## C15 LaMg2 [Fd-3m], (111) face, terminated by 3 Mg, with La beneath
DFT (r2SCAN) results
work function: 3.78 eV

## CaIrSi3 [I4mm], (101) face, terminated by a half-occupied layer of Ca, with Si beneath
DFT (r2SCAN) results
work function: 3.27 eV